Relaxed structures from a DFT study of atomic O adsorbed on Ru(10-15) precovered with 1.8 (Cp) per nm²

They can include metastable forms and reference structures, such as a clean host or a free molecule. Learned potentials proposed many of the starting structures, and made any amorphous part.

A slab (C15H15ORu100), relaxed in rev-vdW-DF2 with the first 50 atoms held:
131
Lattice="14.2115 0 0 -6.4626 11.9131 0 0 0 22.5" pbc="T T F"
Ru 7.378 0.919 6
Ru 6.086 3.301 6
Ru 4.793 5.684 6
Ru 3.501 8.067 6
Ru 2.208 10.449 6
Ru 0.273 0.148 6.134
Ru -1.02 2.53 6.134
Ru -2.312 4.913 6.134
Ru -3.605 7.296 6.134
Ru -4.897 9.678 6.134
Ru 4.793 1.058 6.804
Ru 3.501 3.441 6.804
Ru 2.208 5.824 6.804
Ru 0.916 8.206 6.804
Ru -0.377 10.589 6.804
Ru 11.899 0.287 6.937
Ru 10.607 2.67 6.937
Ru 9.314 5.053 6.937
Ru 8.022 7.435 6.937
Ru 6.729 9.818 6.937
Ru 2.208 1.198 7.607
Ru 0.916 3.581 7.607
Ru -0.377 5.963 7.607
Ru -1.669 8.346 7.607
Ru -2.962 10.729 7.607
Ru 9.314 0.427 7.741
Ru 8.022 2.81 7.741
Ru 6.729 5.192 7.741
Ru 5.437 7.575 7.741
Ru 4.144 9.957 7.741
Ru -0.377 1.338 8.411
Ru -1.669 3.72 8.411
Ru -2.962 6.103 8.411
Ru -4.254 8.485 8.411
Ru -5.547 10.868 8.411
Ru 6.729 0.567 8.544
Ru 5.437 2.949 8.544
Ru 4.144 5.332 8.544
Ru 2.852 7.714 8.544
Ru 1.559 10.097 8.544
Ru 11.25 1.477 9.214
Ru 9.957 3.86 9.214
Ru 8.665 6.242 9.214
Ru 7.372 8.625 9.214
Ru 6.08 11.008 9.214
Ru 4.144 0.706 9.348
Ru 2.852 3.089 9.348
Ru 1.559 5.471 9.348
Ru 0.267 7.854 9.348
Ru -1.026 10.237 9.348
Ru 8.669 1.62 10.018
Ru 7.379 4 10.006
Ru 6.086 6.386 10.003
Ru 4.795 8.77 10.012
Ru 3.501 11.151 10.016
Ru 1.574 0.849 10.13
Ru 0.279 3.233 10.115
Ru -1.02 5.619 10.125
Ru -2.311 7.999 10.13
Ru -3.609 10.38 10.115
Ru 6.08 1.762 10.784
Ru 4.793 4.148 10.787
Ru 3.491 6.511 10.812
Ru 2.191 8.906 10.809
Ru 0.914 11.289 10.78
Ru 13.172 0.977 10.927
Ru 11.892 3.358 10.914
Ru 10.583 5.754 10.934
Ru 9.311 8.134 10.925
Ru 8.009 10.5 10.95
Ru 3.477 1.887 11.638
Ru 0.887 6.656 11.589
Ru -1.719 11.403 11.615
Ru 10.584 1.123 11.719
Ru 9.298 3.5 11.716
Ru 2.195 4.285 11.67
Ru 7.996 5.871 11.71
Ru 6.694 8.263 11.72
Ru -0.401 9.033 11.652
Ru 5.412 10.644 11.736
Ru 0.896 1.984 12.319
Ru -1.731 6.808 12.326
Ru -2.973 9.187 12.317
Ru -4.302 11.572 12.331
Ru -0.394 4.393 12.362
Ru 4.152 8.42 12.445
Ru 6.684 3.657 12.456
Ru 5.395 6.007 12.481
Ru 2.832 10.74 12.469
Ru 8.012 1.27 12.553
Ru 12.581 2.202 13.121
Ru 11.298 4.576 13.106
Ru 9.953 7.014 13.128
Ru 7.412 11.74 13.079
Ru 5.428 1.407 13.243
Ru 4.186 3.84 13.217
Ru 8.708 9.355 13.154
Ru 0.292 10.927 13.246
Ru 2.956 6.131 13.302
Ru 1.569 8.613 13.29
O 2.065 7.266 14.534
C -0.322 4.351 14.591
C 8.539 0.789 14.732
C 7.792 2.006 14.749
H 9.624 0.74 14.822
H 8.242 2.996 14.84
H 0.657 4.78 14.828
C -1.548 5.121 14.85
C -0.649 2.951 14.951
H 6.826 7.74 14.957
C 7.878 8.017 15.001
C 6.399 1.707 15.123
H -1.518 6.193 15.052
C 8.976 7.059 15.077
C 1.175 11.593 15.102
C -4.019 7.828 15.189
C -4.407 9.246 15.214
C 6.316 0.258 15.276
H 0.107 2.244 15.295
C 12.172 2.881 15.287
C 11.612 4.229 15.255
C 8.374 9.329 15.286
H 8.831 6.021 15.377
H -3.723 10.059 15.451
H -3.079 7.479 15.617
H 7.783 10.184 15.618
H 5.802 2.401 15.72
H 1.528 10.726 15.665
H 11.688 2.046 15.794
H 10.71 4.519 15.797
H -0.957 11.672 15.805

A slab (C15H15ORu100), relaxed in rev-vdW-DF2 with the first 50 atoms held:
131
Lattice="14.2115 0 0 -6.4626 11.9131 0 0 0 22.5" pbc="T T F"
Ru 7.378 0.919 6
Ru 6.086 3.301 6
Ru 4.793 5.684 6
Ru 3.501 8.067 6
Ru 2.208 10.449 6
Ru 0.273 0.148 6.134
Ru -1.02 2.53 6.134
Ru -2.312 4.913 6.134
Ru -3.605 7.296 6.134
Ru -4.897 9.678 6.134
Ru 4.793 1.058 6.804
Ru 3.501 3.441 6.804
Ru 2.208 5.824 6.804
Ru 0.916 8.206 6.804
Ru -0.377 10.589 6.804
Ru 11.899 0.287 6.937
Ru 10.607 2.67 6.937
Ru 9.314 5.053 6.937
Ru 8.022 7.435 6.937
Ru 6.729 9.818 6.937
Ru 2.208 1.198 7.607
Ru 0.916 3.581 7.607
Ru -0.377 5.963 7.607
Ru -1.669 8.346 7.607
Ru -2.962 10.729 7.607
Ru 9.314 0.427 7.741
Ru 8.022 2.81 7.741
Ru 6.729 5.192 7.741
Ru 5.437 7.575 7.741
Ru 4.144 9.957 7.741
Ru -0.377 1.338 8.411
Ru -1.669 3.72 8.411
Ru -2.962 6.103 8.411
Ru -4.254 8.485 8.411
Ru -5.547 10.868 8.411
Ru 6.729 0.567 8.544
Ru 5.437 2.949 8.544
Ru 4.144 5.332 8.544
Ru 2.852 7.714 8.544
Ru 1.559 10.097 8.544
Ru 11.25 1.477 9.214
Ru 9.957 3.86 9.214
Ru 8.665 6.242 9.214
Ru 7.372 8.625 9.214
Ru 6.08 11.008 9.214
Ru 4.144 0.706 9.348
Ru 2.852 3.089 9.348
Ru 1.559 5.471 9.348
Ru 0.267 7.854 9.348
Ru -1.026 10.237 9.348
Ru 8.665 1.618 10.019
Ru 7.378 4.002 10.008
Ru 6.085 6.387 10.003
Ru 4.795 8.771 10.011
Ru 3.501 11.152 10.017
Ru 1.572 0.85 10.131
Ru 0.278 3.231 10.116
Ru -1.019 5.615 10.133
Ru -2.311 7.995 10.128
Ru -3.609 10.38 10.114
Ru 6.081 1.762 10.787
Ru 4.792 4.148 10.787
Ru 3.491 6.511 10.812
Ru 2.19 8.907 10.809
Ru 0.914 11.289 10.78
Ru 13.174 0.977 10.92
Ru 11.876 3.357 10.906
Ru 10.583 5.749 10.933
Ru 9.307 8.131 10.931
Ru 8.007 10.498 10.951
Ru 3.473 1.887 11.639
Ru 0.891 6.652 11.588
Ru -0.403 9.028 11.649
Ru -1.72 11.405 11.615
Ru 10.582 1.121 11.73
Ru 9.293 3.502 11.722
Ru 2.189 4.292 11.666
Ru 7.997 5.873 11.712
Ru 6.691 8.262 11.719
Ru 5.41 10.641 11.741
Ru 0.899 1.99 12.315
Ru -1.716 6.804 12.317
Ru -2.976 9.189 12.313
Ru -4.304 11.564 12.33
Ru -0.418 4.4 12.416
Ru 4.152 8.421 12.446
Ru 6.682 3.657 12.458
Ru 5.395 6.01 12.481
Ru 2.831 10.741 12.471
Ru 8.01 1.267 12.56
Ru 12.526 2.148 13.093
Ru 11.238 4.554 13.103
Ru 9.996 7.009 13.132
Ru 7.41 11.741 13.074
Ru 5.426 1.415 13.246
Ru 4.182 3.841 13.215
Ru 8.715 9.353 13.155
Ru 0.28 10.925 13.241
Ru 2.952 6.131 13.304
Ru 1.564 8.616 13.289
O 2.037 7.256 14.531
C 8.518 0.74 14.747
C 0.03 3.725 14.673
C -0.617 4.992 14.668
H 9.601 0.643 14.84
C 7.822 1.986 14.751
H 8.309 2.958 14.844
H 1.11 3.59 14.752
H -0.086 5.939 14.784
C -0.949 2.686 15.022
C -2.039 4.789 15.01
H 7.015 7.418 15.021
C 6.416 1.743 15.117
C 8.026 7.82 15.065
C 1.111 11.582 15.115
C 11.98 3.355 15.167
C 9.229 7.012 15.15
C -3.869 7.931 15.17
C -4.424 9.293 15.19
C 6.273 0.302 15.274
C 8.355 9.196 15.278
H -3.84 10.178 15.438
H 9.228 5.977 15.496
H -2.859 7.712 15.515
H -0.671 1.789 15.581
H -2.596 5.518 15.601
H 7.661 9.97 15.604
H 5.841 2.466 15.702
H 11.122 2.913 15.674
H 1.424 10.708 15.69
H -1.024 11.749 15.798

A slab (C15H15ORu100), relaxed in rev-vdW-DF2 with the first 50 atoms held:
131
Lattice="14.2115 0 0 -6.4626 11.9131 0 0 0 22.5" pbc="T T F"
Ru 7.378 0.919 6
Ru 6.086 3.301 6
Ru 4.793 5.684 6
Ru 3.501 8.067 6
Ru 2.208 10.449 6
Ru 0.273 0.148 6.134
Ru -1.02 2.53 6.134
Ru -2.312 4.913 6.134
Ru -3.605 7.296 6.134
Ru -4.897 9.678 6.134
Ru 4.793 1.058 6.804
Ru 3.501 3.441 6.804
Ru 2.208 5.824 6.804
Ru 0.916 8.206 6.804
Ru -0.377 10.589 6.804
Ru 11.899 0.287 6.937
Ru 10.607 2.67 6.937
Ru 9.314 5.053 6.937
Ru 8.022 7.435 6.937
Ru 6.729 9.818 6.937
Ru 2.208 1.198 7.607
Ru 0.916 3.581 7.607
Ru -0.377 5.963 7.607
Ru -1.669 8.346 7.607
Ru -2.962 10.729 7.607
Ru 9.314 0.427 7.741
Ru 8.022 2.81 7.741
Ru 6.729 5.192 7.741
Ru 5.437 7.575 7.741
Ru 4.144 9.957 7.741
Ru -0.377 1.338 8.411
Ru -1.669 3.72 8.411
Ru -2.962 6.103 8.411
Ru -4.254 8.485 8.411
Ru -5.547 10.868 8.411
Ru 6.729 0.567 8.544
Ru 5.437 2.949 8.544
Ru 4.144 5.332 8.544
Ru 2.852 7.714 8.544
Ru 1.559 10.097 8.544
Ru 11.25 1.477 9.214
Ru 9.957 3.86 9.214
Ru 8.665 6.242 9.214
Ru 7.372 8.625 9.214
Ru 6.08 11.008 9.214
Ru 4.144 0.706 9.348
Ru 2.852 3.089 9.348
Ru 1.559 5.471 9.348
Ru 0.267 7.854 9.348
Ru -1.026 10.237 9.348
Ru 8.671 1.621 10.005
Ru 7.382 4.004 10.01
Ru 6.083 6.387 10.01
Ru 4.79 8.77 10.024
Ru 3.504 11.149 10.013
Ru 1.573 0.849 10.129
Ru 0.276 3.228 10.111
Ru -1.023 5.615 10.131
Ru -2.309 7.991 10.131
Ru -3.596 10.378 10.114
Ru 6.08 1.749 10.81
Ru 4.779 4.144 10.807
Ru 3.501 6.523 10.78
Ru 2.201 8.912 10.781
Ru 0.913 11.296 10.788
Ru 13.174 0.99 10.946
Ru 11.899 3.365 10.922
Ru 9.302 8.14 10.933
Ru 8.005 10.506 10.943
Ru 10.587 5.745 10.956
Ru 3.477 1.893 11.591
Ru 0.869 6.633 11.61
Ru -0.403 9.031 11.636
Ru 10.583 1.111 11.72
Ru 9.277 3.499 11.714
Ru 2.19 4.264 11.654
Ru 7.997 5.873 11.72
Ru 6.708 8.267 11.703
Ru 5.432 10.657 11.716
Ru -1.683 11.43 11.667
Ru 0.903 1.998 12.321
Ru -0.383 4.413 12.315
Ru -1.7 6.774 12.335
Ru -2.968 9.178 12.316
Ru -4.3 11.562 12.319
Ru 6.738 3.656 12.445
Ru 7.976 1.244 12.482
Ru 5.418 5.977 12.468
Ru 2.799 10.802 12.459
Ru 4.124 8.421 12.553
Ru 11.309 4.518 13.122
Ru 8.736 9.358 13.141
Ru 7.431 11.74 13.08
Ru 12.598 2.195 13.152
Ru 2.873 6.168 13.245
Ru 10.02 7.002 13.156
Ru 1.536 8.555 13.238
Ru 0.307 10.986 13.217
Ru 5.529 1.367 13.304
Ru 4.162 3.858 13.292
O 4.664 2.518 14.535
C 4.613 7.972 14.735
C 3.864 9.187 14.748
H 5.695 7.934 14.838
H 4.312 10.178 14.839
H 10.366 1.395 14.997
C 11.127 2.174 15.006
C 10.825 3.603 15.053
C 3.716 6.86 15.107
C -3.606 8.115 15.116
C 2.474 8.885 15.125
C -4.415 9.346 15.12
C -1.078 3.267 15.2
C -2.126 4.299 15.178
C 8.381 7.516 15.202
C 8.412 8.955 15.246
C 12.515 1.978 15.3
H 9.835 3.972 15.328
H 7.486 6.898 15.252
C 9.714 6.998 15.289
C 2.393 7.438 15.277
H -2.538 8.105 15.329
H -0.027 3.469 15.404
H -4.006 10.32 15.385
H 12.989 1.059 15.646
H -1.971 5.292 15.602
H 7.591 9.579 15.6
H 4.068 5.998 15.678
H 9.969 6.02 15.688
H 1.872 9.581 15.714
H 1.579 6.936 15.799

A slab (C15H15ORu100), relaxed in rev-vdW-DF2 with the first 50 atoms held:
131
Lattice="14.2115 0 0 -6.4626 11.9131 0 0 0 22.5" pbc="T T F"
Ru 7.378 0.919 6
Ru 6.086 3.301 6
Ru 4.793 5.684 6
Ru 3.501 8.067 6
Ru 2.208 10.449 6
Ru 0.273 0.148 6.134
Ru -1.02 2.53 6.134
Ru -2.312 4.913 6.134
Ru -3.605 7.296 6.134
Ru -4.897 9.678 6.134
Ru 4.793 1.058 6.804
Ru 3.501 3.441 6.804
Ru 2.208 5.824 6.804
Ru 0.916 8.206 6.804
Ru -0.377 10.589 6.804
Ru 11.899 0.287 6.937
Ru 10.607 2.67 6.937
Ru 9.314 5.053 6.937
Ru 8.022 7.435 6.937
Ru 6.729 9.818 6.937
Ru 2.208 1.198 7.607
Ru 0.916 3.581 7.607
Ru -0.377 5.963 7.607
Ru -1.669 8.346 7.607
Ru -2.962 10.729 7.607
Ru 9.314 0.427 7.741
Ru 8.022 2.81 7.741
Ru 6.729 5.192 7.741
Ru 5.437 7.575 7.741
Ru 4.144 9.957 7.741
Ru -0.377 1.338 8.411
Ru -1.669 3.72 8.411
Ru -2.962 6.103 8.411
Ru -4.254 8.485 8.411
Ru -5.547 10.868 8.411
Ru 6.729 0.567 8.544
Ru 5.437 2.949 8.544
Ru 4.144 5.332 8.544
Ru 2.852 7.714 8.544
Ru 1.559 10.097 8.544
Ru 11.25 1.477 9.214
Ru 9.957 3.86 9.214
Ru 8.665 6.242 9.214
Ru 7.372 8.625 9.214
Ru 6.08 11.008 9.214
Ru 4.144 0.706 9.348
Ru 2.852 3.089 9.348
Ru 1.559 5.471 9.348
Ru 0.267 7.854 9.348
Ru -1.026 10.237 9.348
Ru 8.669 1.62 10.008
Ru 7.377 4.004 10.025
Ru 6.089 6.382 10.014
Ru 4.791 8.771 10.006
Ru 3.502 11.152 10.007
Ru 1.565 0.849 10.132
Ru 0.272 3.225 10.129
Ru -1.013 5.609 10.119
Ru -2.307 8.005 10.127
Ru -3.602 10.374 10.114
Ru 6.083 1.754 10.787
Ru 4.789 4.146 10.777
Ru 3.487 6.511 10.809
Ru 2.189 8.909 10.813
Ru 0.922 11.291 10.786
Ru 13.174 0.974 10.932
Ru 11.873 3.366 10.908
Ru 10.583 5.745 10.921
Ru 9.297 8.135 10.948
Ru 8.01 10.512 10.932
Ru 3.447 1.876 11.612
Ru 2.173 4.284 11.648
Ru 0.899 6.645 11.586
Ru -1.695 11.414 11.645
Ru 10.578 1.117 11.738
Ru 9.297 3.491 11.731
Ru 8.008 5.894 11.722
Ru 6.694 8.254 11.72
Ru -0.388 9.033 11.666
Ru 5.401 10.642 11.717
Ru 0.89 1.995 12.323
Ru -1.711 6.815 12.303
Ru -2.992 9.152 12.333
Ru -4.258 11.558 12.311
Ru -0.422 4.404 12.42
Ru 4.15 8.423 12.445
Ru 7.997 1.222 12.463
Ru 5.381 6.047 12.466
Ru 2.811 10.774 12.481
Ru 6.721 3.637 12.555
Ru 12.511 2.17 13.097
Ru 11.227 4.581 13.104
Ru 10.018 6.961 13.074
Ru 7.445 11.694 13.128
Ru 5.433 1.393 13.244
Ru 4.139 3.809 13.238
Ru 8.722 9.35 13.158
Ru 0.327 10.938 13.217
Ru 2.928 6.15 13.291
Ru 1.57 8.651 13.301
O 2.037 7.276 14.532
C 7.226 3.081 14.745
C -0.038 3.789 14.683
C 6.553 4.339 14.746
C -0.63 5.083 14.661
H 8.307 2.968 14.837
H 1.037 3.615 14.772
H 7.06 5.3 14.846
H -0.065 6.011 14.761
C -1.063 2.793 15.032
C -2.057 4.942 15.008
H 6.24 8.899 15.035
C 6.263 2.027 15.114
C 5.142 4.121 15.115
C 7.102 9.563 15.066
C 7.016 11.012 15.136
C 11.897 3.526 15.177
C -4.947 10.333 15.185
C -5.838 11.505 15.164
C 4.973 2.684 15.273
C 8.455 9.151 15.291
H -3.886 10.386 15.42
H 0.946 0.57 15.522
H -2.601 5.722 15.546
H 6.117 11.537 15.462
H -0.832 1.911 15.632
H 8.775 8.167 15.633
H 6.563 1.152 15.695
H 11.02 3.118 15.679
H 4.58 4.854 15.7
H 4.132 2.233 15.798

A slab (C15H15ORu100), relaxed in rev-vdW-DF2 with the first 50 atoms held:
131
Lattice="14.2115 0 0 -6.4626 11.9131 0 0 0 22.5" pbc="T T F"
Ru 7.378 0.919 6
Ru 6.086 3.301 6
Ru 4.793 5.684 6
Ru 3.501 8.067 6
Ru 2.208 10.449 6
Ru 0.273 0.148 6.134
Ru -1.02 2.53 6.134
Ru -2.312 4.913 6.134
Ru -3.605 7.296 6.134
Ru -4.897 9.678 6.134
Ru 4.793 1.058 6.804
Ru 3.501 3.441 6.804
Ru 2.208 5.824 6.804
Ru 0.916 8.206 6.804
Ru -0.377 10.589 6.804
Ru 11.899 0.287 6.937
Ru 10.607 2.67 6.937
Ru 9.314 5.053 6.937
Ru 8.022 7.435 6.937
Ru 6.729 9.818 6.937
Ru 2.208 1.198 7.607
Ru 0.916 3.581 7.607
Ru -0.377 5.963 7.607
Ru -1.669 8.346 7.607
Ru -2.962 10.729 7.607
Ru 9.314 0.427 7.741
Ru 8.022 2.81 7.741
Ru 6.729 5.192 7.741
Ru 5.437 7.575 7.741
Ru 4.144 9.957 7.741
Ru -0.377 1.338 8.411
Ru -1.669 3.72 8.411
Ru -2.962 6.103 8.411
Ru -4.254 8.485 8.411
Ru -5.547 10.868 8.411
Ru 6.729 0.567 8.544
Ru 5.437 2.949 8.544
Ru 4.144 5.332 8.544
Ru 2.852 7.714 8.544
Ru 1.559 10.097 8.544
Ru 11.25 1.477 9.214
Ru 9.957 3.86 9.214
Ru 8.665 6.242 9.214
Ru 7.372 8.625 9.214
Ru 6.08 11.008 9.214
Ru 4.144 0.706 9.348
Ru 2.852 3.089 9.348
Ru 1.559 5.471 9.348
Ru 0.267 7.854 9.348
Ru -1.026 10.237 9.348
Ru 8.67 1.618 10.024
Ru 7.383 4.002 10.011
Ru 6.08 6.383 10.016
Ru 4.787 8.768 10.015
Ru 3.506 11.159 10.017
Ru 1.569 0.836 10.127
Ru 0.277 3.233 10.114
Ru -1.014 5.616 10.129
Ru -2.311 7.991 10.126
Ru -3.61 10.382 10.127
Ru 6.084 1.76 10.777
Ru 4.788 4.143 10.785
Ru 3.481 6.516 10.812
Ru 2.209 8.899 10.776
Ru 0.91 11.287 10.781
Ru 13.178 0.991 10.936
Ru 11.873 3.357 10.923
Ru 10.588 5.75 10.947
Ru 9.305 8.134 10.929
Ru 7.998 10.498 10.929
Ru 3.466 1.876 11.636
Ru 2.18 4.27 11.626
Ru 0.895 6.652 11.63
Ru -0.409 9.026 11.644
Ru -1.725 11.405 11.614
Ru 10.605 1.137 11.712
Ru 9.308 3.507 11.716
Ru 7.994 5.872 11.723
Ru 6.686 8.263 11.708
Ru 5.432 10.649 11.715
Ru 0.927 2.042 12.298
Ru -0.443 4.373 12.331
Ru -1.701 6.75 12.34
Ru -2.976 9.184 12.321
Ru -4.346 11.542 12.352
Ru 8.013 1.261 12.55
Ru 6.669 3.662 12.457
Ru 5.415 6.011 12.464
Ru 4.112 8.418 12.46
Ru 2.824 10.74 12.458
Ru 11.314 4.551 13.083
Ru 8.712 9.32 13.132
Ru 5.439 1.416 13.239
Ru 12.616 2.185 13.189
Ru 4.206 3.757 13.232
Ru 10.008 6.972 13.153
Ru 1.592 8.605 13.2
Ru 0.279 10.92 13.235
Ru 7.376 11.801 13.169
Ru 2.876 6.201 13.431
O 13.064 0.93 14.58
C 8.56 0.695 14.727
C 7.88 1.949 14.733
H 9.643 0.591 14.826
H 8.383 2.911 14.838
H 1.111 4.234 14.922
H 7.512 6.534 15.002
C 6.468 1.724 15.097
C 1.857 5.008 15.095
C 8.361 7.214 15.052
C 8.258 8.659 15.141
C 1.139 11.548 15.094
C 6.305 0.282 15.249
C 3.287 4.796 15.16
C -3.7 8.01 15.192
C -4.605 9.168 15.184
C 1.596 6.386 15.33
C 9.719 6.812 15.28
H 3.765 3.807 15.356
C 3.891 6.082 15.447
H 0.608 6.841 15.368
H -2.64 8.074 15.431
C 2.851 7.052 15.548
H 7.355 9.187 15.451
H -4.31 10.155 15.538
H 10.047 5.837 15.636
H 4.95 6.26 15.613
H 5.917 2.445 15.705
H 1.444 10.682 15.686
H 2.989 8.1 15.804
H -0.994 11.743 15.782
